Computed values

We ran GGA-PBEsol on BiCaCuTe3 [P21/m] and found that its density is 6.590 g/cm³, its mean distance to the nearest neighbour is 2.881 Å, its lattice constant a is 8.935 Å, its lattice constant b is 4.246 Å, its lattice constant c is 9.382 Å and its β of the conventional cell is 100.1 °.

We ran r2SCAN+rVV10 on F8InNi2 [C2/m] (remark: not the ground state) and found that its density is 4.847 g/cm³, its mean distance to the nearest neighbour is 1.910 Å, its lattice constant a is 9.356 Å, its lattice constant b is 6.824 Å, its lattice constant c is 4.124 Å and its β of the conventional cell is 91.14 °.

When CuMg2Zr3 [P4/mmm] is calculated with r²SCAN, the density is 5.207 g/cm³, the mean distance to the nearest neighbour is 2.949 Å, the lattice constant a is 3.071 Å, the lattice constant c is 13.04 Å and the mean distance from the Zr site to its first shell of neighbours is 3.105 Å.

We ran GGA-PBEsol on Pb3SnTe5Zn [R3m] and found that its density is 7.838 g/cm³, its mean distance to the nearest neighbour is 3.092 Å, its lattice constant a is 4.409 Å, its lattice constant c is 54.50 Å and its mean distance from the Zn site to its 6 nearest neighbours is 2.932 Å.

When Ag2At6CuLi3 [P31m] is calculated with r²SCAN, the density is 5.994 g/cm³, the mean distance to the nearest neighbour is 2.806 Å, the lattice constant a is 8.111 Å, the lattice constant c is 7.586 Å and the mean distance from the Cu site to its 4 nearest neighbours is 2.711 Å.

We ran GGA-PBEsol on AlO4Os [P21/c] and found that its density is 7.939 g/cm³, its mean distance to the nearest neighbour is 1.907 Å, its lattice constant a is 5.336 Å, its lattice constant b is 4.461 Å, its lattice constant c is 5.370 Å and its β of the conventional cell is 113.0 °.

When Fe6InSi [P4/mmm] is calculated with GGA-PBEsol, the density is 8.419 g/cm³, the mean distance to the nearest neighbour is 2.443 Å, the lattice constant a is 3.979 Å, the lattice constant c is 5.954 Å and the mean distance from the In site to its 14 nearest neighbours is 2.702 Å.

We ran HSE06+D3 on AlFHgS [P3m1] and found that its density is 4.741 g/cm³, its mean distance to the nearest neighbour is 2.268 Å, its lattice constant a is 3.588 Å, its lattice constant c is 8.752 Å and its mean distance from the F site to its first shell of neighbours is 1.643 Å.

When PS2 [C2] is calculated with rVV10, the density is 2.257 g/cm³, the mean distance to the nearest neighbour is 2.141 Å, the lattice constant a is 13.90 Å, the lattice constant b is 4.241 Å and the mean distance from the P site to its 3 nearest neighbours is 2.183 Å.

We ran r²SCAN on Ge3Hg4Si [Pmm2] and found that its density is 8.052 g/cm³, its mean distance to the nearest neighbour is 2.584 Å, its lattice constant a is 3.855 Å, its lattice constant b is 3.914 Å and its lattice constant c is 14.33 Å.

When CoMo [Pmma] is calculated with r²SCAN, the density is 10.17 g/cm³, the mean distance to the nearest neighbour is 2.571 Å, the lattice constant a is 4.231 Å, the lattice constant b is 2.616 Å, the lattice constant c is 4.568 Å and the mean distance from the Co site to its 12 nearest neighbours is 2.608 Å.

When Ca3SrTe4 [Cmmm] is calculated with r²SCAN, the density is 4.414 g/cm³, the mean distance to the nearest neighbour is 3.205 Å, the lattice constant a is 9.144 Å, the lattice constant b is 12.93 Å, the lattice constant c is 4.571 Å and the mean distance from Te to its 6 nearest neighbours is 3.233 Å.